DFT results

We ran r2SCAN meta-GGA on SbO2 in #52 and found that its 5s-projected electron count per Sb site in the occupied bands is 1.1, its DOS-weighted average of E − E_VBM over occupied Sb 5s states is -6.79 eV, its 5p-projected electron count per Sb site in the occupied bands is 1.2, its DOS-weighted average of E − E_VBM over occupied Sb 5p states is -4.56 eV, its 2p-projected electron count per O site in the occupied bands is 5.1 and its DOS-weighted average of E − E_VBM over occupied O 2p states is -3.16 eV.
When Sc6ZnP2S3 in C2/m is calculated with r2SCAN meta-GGA, the 3d-projected electron count per Sc site in the occupied bands is 2.0, the barycentre of the filled part of the Sc 3d band referenced to the Fermi energy is -2.89 eV, the 3d-projected electron count per Zn site in the occupied bands is 9.9, the barycentre of the filled part of the Zn 3d band referenced to the Fermi energy is -7.43 eV, the 3p-projected electron count per P site in the occupied bands is 4.1 and the barycentre of the filled part of the P 3p band referenced to the Fermi energy is -3.40 eV.
When Sr2Ca2Ni3C5 in #12 is calculated with r2SCAN meta-GGA, the 3d-projected electron count per Ni site in the occupied bands is 8.8, the barycentre of the filled part of the Ni 3d band referenced to the Fermi energy is -2.12 eV, the 2p-projected electron count per C site in the occupied bands is 3.5 and the barycentre of the filled part of the C 2p band referenced to the Fermi energy is -4.75 eV.
When Y4ZnGa3 in #44 is calculated with r2SCAN meta-GGA, the 4p-projected electron count per Ga site in the occupied bands is 2.6 and the barycentre of the filled part of the Ga 4p band referenced to the Fermi energy is -1.79 eV.
We ran r2SCAN meta-GGA on Sc3AuAl3Sn2 in #189 and found that its 5s-projected electron count per Sn site in the occupied bands is 1.3, its barycentre of the filled part of the Sn 5s band referenced to the Fermi energy is -8.39 eV, its 5p-projected electron count per Sn site in the occupied bands is 3.1 and its barycentre of the filled part of the Sn 5p band referenced to the Fermi energy is -3.28 eV.
When FeSb4 in C2221 is calculated with r2SCAN meta-GGA, the 3d-projected electron count per Fe site in the occupied bands is 7.2, the DOS-weighted average of E − E_VBM over occupied Fe 3d states is -1.16 eV, the 5s-projected electron count per Sb site in the occupied bands is 1.7, the DOS-weighted average of E − E_VBM over occupied Sb 5s states is -9.35 eV, the 5p-projected electron count per Sb site in the occupied bands is 3.3 and the DOS-weighted average of E − E_VBM over occupied Sb 5p states is -3.22 eV.
We ran r2SCAN meta-GGA on BaPtIn2Sn in I4mm and found that its 5p-projected electron count per In site in the occupied bands is 2.1, its barycentre of the filled part of the In 5p band referenced to the Fermi energy is -3.07 eV, its 5s-projected electron count per Sn site in the occupied bands is 1.5, its barycentre of the filled part of the Sn 5s band referenced to the Fermi energy is -7.18 eV, its 5p-projected electron count per Sn site in the occupied bands is 3.0 and its barycentre of the filled part of the Sn 5p band referenced to the Fermi energy is -2.45 eV.
When BaLaSi4N7 in #186 is calculated with r2SCAN meta-GGA, the 5p-projected electron count per Ba site in the occupied bands is 5.9, the DOS-weighted average of E − E_VBM over occupied Ba 5p states is -11.73 eV, the 5d-projected electron count per La site in the occupied bands is 1.4, the DOS-weighted average of E − E_VBM over occupied La 5d states is -2.96 eV, the 4f-projected electron count per La site in the occupied bands is 0.3 and the DOS-weighted average of E − E_VBM over occupied La 4f states is -1.58 eV.
When orthorhombic FeS2 is calculated with r2SCAN meta-GGA, the 3d-projected electron count per Fe site in the occupied bands is 6.9, the DOS-weighted average of E − E_VBM over occupied Fe 3d states is -1.48 eV, the 3p-projected electron count per S site in the occupied bands is 4.3 and the DOS-weighted average of E − E_VBM over occupied S 3p states is -4.76 eV.
We ran r2SCAN meta-GGA on Sr8Ga2Al in #12 and found that its 4s-projected electron count per Ga site in the occupied bands is 1.7, its barycentre of the filled part of the Ga 4s band referenced to the Fermi energy is -5.55 eV, its 4p-projected electron count per Ga site in the occupied bands is 3.7, its barycentre of the filled part of the Ga 4p band referenced to the Fermi energy is -0.89 eV, its 3p-projected electron count per Al site in the occupied bands is 3.5 and its barycentre of the filled part of the Al 3p band referenced to the Fermi energy is -0.90 eV.
We ran r2SCAN meta-GGA on K3HgZn2F9 in #164 and found that its 3p-projected electron count per K site in the occupied bands is 6.0, its DOS-weighted average of E − E_VBM over occupied K 3p states is -11.40 eV, its 5d-projected electron count per Hg site in the occupied bands is 9.9, its DOS-weighted average of E − E_VBM over occupied Hg 5d states is -4.31 eV, its 3d-projected electron count per Zn site in the occupied bands is 9.9 and its DOS-weighted average of E − E_VBM over occupied Zn 3d states is -3.47 eV.
We ran r2SCAN meta-GGA on CsNpF8 in #129 and found that its 5p-projected electron count per Cs site in the occupied bands is 6.0, its DOS-weighted average of E − E_VBM over occupied Cs 5p states is -3.22 eV, its 6d-projected electron count per Np site in the occupied bands is 1.3, its DOS-weighted average of E − E_VBM over occupied Np 6d states is -2.96 eV, its 5f-projected electron count per Np site in the occupied bands is 3.2 and its DOS-weighted average of E − E_VBM over occupied Np 5f states is -2.07 eV.
When Mg5ZnGa in #123 is calculated with r2SCAN meta-GGA, the 3d-projected electron count per Zn site in the occupied bands is 10, the barycentre of the filled part of the Zn 3d band referenced to the Fermi energy is -7.63 eV, the 4s-projected electron count per Ga site in the occupied bands is 1.8, the barycentre of the filled part of the Ga 4s band referenced to the Fermi energy is -6.01 eV, the 4p-projected electron count per Ga site in the occupied bands is 3.6 and the barycentre of the filled part of the Ga 4p band referenced to the Fermi energy is -2.48 eV.
When EuPd3Al2 in P6/mmm is calculated with r2SCAN meta-GGA, the 3p-projected electron count per Al site in the occupied bands is 2.0 and the barycentre of the filled part of the Al 3p band referenced to the Fermi energy is -3.32 eV.
We ran r2SCAN+U on Fe2InSnO6 in #1 and found that its 5s-projected electron count per Sn site in the occupied bands is 0.7, its DOS-weighted average of E − E_VBM over occupied Sn 5s states is -8.08 eV, its 5p-projected electron count per Sn site in the occupied bands is 0.9, its DOS-weighted average of E − E_VBM over occupied Sn 5p states is -5.61 eV, its 2p-projected electron count per O site in the occupied bands is 5.1 and its DOS-weighted average of E − E_VBM over occupied O 2p states is -4.17 eV.
We ran r2SCAN meta-GGA on SrNiRhSn2 in P4/nmm and found that its 3d-projected electron count per Ni site in the occupied bands is 9.0, its barycentre of the filled part of the Ni 3d band referenced to the Fermi energy is -1.66 eV, its 4d-projected electron count per Rh site in the occupied bands is 8.5, its barycentre of the filled part of the Rh 4d band referenced to the Fermi energy is -2.36 eV, its 5s-projected electron count per Sn site in the occupied bands is 1.5 and its barycentre of the filled part of the Sn 5s band referenced to the Fermi energy is -7.62 eV.
When MnInO3 in #194 is calculated with r2SCAN+U, the 2p-projected electron count per O site in the occupied bands is 5.0 and the DOS-weighted average of E − E_VBM over occupied O 2p states is -3.84 eV.
When Rb2Sn3Cl8 in #12 is calculated with r2SCAN+rVV10, the 4p-projected electron count per Rb site in the occupied bands is 6.0, the DOS-weighted average of E − E_VBM over occupied Rb 4p states is -9.77 eV, the 5s-projected electron count per Sn site in the occupied bands is 1.9, the DOS-weighted average of E − E_VBM over occupied Sn 5s states is -4.53 eV, the 5p-projected electron count per Sn site in the occupied bands is 1.4 and the 3p-projected electron count per Cl site in the occupied bands is 5.5.
We ran r2SCAN+rVV10 on Si3CCl7 in #15 and found that its 3p-projected electron count per Si site in the occupied bands is 2.0, its 2p-projected electron count per C site in the occupied bands is 3.8, its DOS-weighted average of E − E_VBM over occupied C 2p states is -3.20 eV, its 3p-projected electron count per Cl site in the occupied bands is 5.3 and its DOS-weighted average of E − E_VBM over occupied Cl 3p states is -2.29 eV.
We ran r2SCAN+rVV10 on Na3Er2SbTe6 in #12 and found that its 5d-projected electron count per Er site in the occupied bands is 1.9, its 5s-projected electron count per Sb site in the occupied bands is 2.0, its DOS-weighted average of E − E_VBM over occupied Sb 5s states is -8.26 eV, its 5p-projected electron count per Sb site in the occupied bands is 2.5, its 5s-projected electron count per Te site in the occupied bands is 1.8 and its DOS-weighted average of E − E_VBM over occupied Te 5s states is -10.38 eV.
When NaAgCuF6 in #102 is calculated with r2SCAN+U, the 4d-projected electron count per Ag site in the occupied bands is 9.2, the DOS-weighted average of E − E_VBM over occupied Ag 4d states is -2.59 eV, the 3d-projected electron count per Cu site in the occupied bands is 8.7, the DOS-weighted average of E − E_VBM over occupied Cu 3d states is -5.43 eV, the 2p-projected electron count per F site in the occupied bands is 5.7 and the DOS-weighted average of E − E_VBM over occupied F 2p states is -3.03 eV.
When PdPt3In in Pnma is calculated with r2SCAN meta-GGA, the 4d-projected electron count per Pd site in the occupied bands is 9.3, the barycentre of the filled part of the Pd 4d band referenced to the Fermi energy is -2.67 eV, the 5d-projected electron count per Pt site in the occupied bands is 9.0, the barycentre of the filled part of the Pt 5d band referenced to the Fermi energy is -3.08 eV, the 5s-projected electron count per In site in the occupied bands is 1.1 and the barycentre of the filled part of the In 5s band referenced to the Fermi energy is -6.79 eV.
We ran r2SCAN meta-GGA on Sc2CuSi in #38 and found that its 3d-projected electron count per Sc site in the occupied bands is 1.8, its barycentre of the filled part of the Sc 3d band referenced to the Fermi energy is -1.76 eV, its 3d-projected electron count per Cu site in the occupied bands is 9.6, its barycentre of the filled part of the Cu 3d band referenced to the Fermi energy is -3.58 eV, its 3p-projected electron count per Si site in the occupied bands is 3.5 and its barycentre of the filled part of the Si 3p band referenced to the Fermi energy is -2.59 eV.
When NaNbTe2 in #194 is calculated with r2SCAN+rVV10, the 4d-projected electron count per Nb site in the occupied bands is 4.4, the DOS-weighted average of E − E_VBM over occupied Nb 4d states is -2.38 eV, the 5s-projected electron count per Te site in the occupied bands is 1.7, the DOS-weighted average of E − E_VBM over occupied Te 5s states is -11.86 eV, the 5p-projected electron count per Te site in the occupied bands is 4.5 and the DOS-weighted average of E − E_VBM over occupied Te 5p states is -3.51 eV.
We ran r2SCAN+rVV10 on C14H12ClCoN11 in #4 and found that its 1s-projected electron count per H site in the occupied bands is 0.6, its DOS-weighted average of E − E_VBM over occupied H 1s states is -7.98 eV, its 3p-projected electron count per Cl site in the occupied bands is 5.7 and its DOS-weighted average of E − E_VBM over occupied Cl 3p states is -1.83 eV.
We ran r2SCAN+rVV10 on C6H15ClN2S in #2 and found that its 3p-projected electron count per S site in the occupied bands is 4.4, its DOS-weighted average of E − E_VBM over occupied S 3p states is -1.15 eV, its 3p-projected electron count per Cl site in the occupied bands is 5.7 and its DOS-weighted average of E − E_VBM over occupied Cl 3p states is -1.08 eV.
When SrBiAs in #63 is calculated with r2SCAN+rVV10, the 6s-projected electron count per Bi site in the occupied bands is 1.8, the barycentre of the filled part of the Bi 6s band referenced to the Fermi energy is -10.62 eV, the 6p-projected electron count per Bi site in the occupied bands is 3.6, the barycentre of the filled part of the Bi 6p band referenced to the Fermi energy is -2.20 eV, the 4s-projected electron count per As site in the occupied bands is 1.8 and the barycentre of the filled part of the As 4s band referenced to the Fermi energy is -10.69 eV.
When Pb(HF2)F3 in #15 is calculated with r2SCAN+rVV10, the 6s-projected electron count per Pb site in the occupied bands is 0.8, the DOS-weighted average of E − E_VBM over occupied Pb 6s states is -5.99 eV, the 6p-projected electron count per Pb site in the occupied bands is 0.6, the DOS-weighted average of E − E_VBM over occupied Pb 6p states is -2.73 eV, the 1s-projected electron count per H site in the occupied bands is 0.3 and the DOS-weighted average of E − E_VBM over occupied H 1s states is -5.50 eV.
We ran r2SCAN meta-GGA on Zr2Ti2In in #139 and found that its 4d-projected electron count per Zr site in the occupied bands is 3.2, its barycentre of the filled part of the Zr 4d band referenced to the Fermi energy is -1.42 eV, its 3d-projected electron count per Ti site in the occupied bands is 2.8, its barycentre of the filled part of the Ti 3d band referenced to the Fermi energy is -1.14 eV, its 5s-projected electron count per In site in the occupied bands is 1.1 and its barycentre of the filled part of the In 5s band referenced to the Fermi energy is -6.08 eV.
We ran r2SCAN meta-GGA on Hf2ON2 in #1 and found that its 5d-projected electron count per Hf site in the occupied bands is 1.9, its DOS-weighted average of E − E_VBM over occupied Hf 5d states is -3.45 eV, its 2p-projected electron count per O site in the occupied bands is 5.0, its DOS-weighted average of E − E_VBM over occupied O 2p states is -4.14 eV, its 2p-projected electron count per N site in the occupied bands is 4.2 and its DOS-weighted average of E − E_VBM over occupied N 2p states is -2.33 eV.
When CaAg2GeF8 in #10 is calculated with r2SCAN meta-GGA, the 4d-projected electron count per Ag site in the occupied bands is 9.9, the DOS-weighted average of E − E_VBM over occupied Ag 4d states is -0.97 eV, the 4s-projected electron count per Ge site in the occupied bands is 0.5, the DOS-weighted average of E − E_VBM over occupied Ge 4s states is -9.65 eV, the 4p-projected electron count per Ge site in the occupied bands is 0.7 and the DOS-weighted average of E − E_VBM over occupied Ge 4p states is -6.94 eV.
When La2Cu3Zn4Al in P-4m2 is calculated with r2SCAN meta-GGA, the 5d-projected electron count per La site in the occupied bands is 2.6, the barycentre of the filled part of the La 5d band referenced to the Fermi energy is -2.13 eV, the 4f-projected electron count per La site in the occupied bands is 0.2, the barycentre of the filled part of the La 4f band referenced to the Fermi energy is -1.53 eV, the 3d-projected electron count per Cu site in the occupied bands is 9.8 and the barycentre of the filled part of the Cu 3d band referenced to the Fermi energy is -3.11 eV.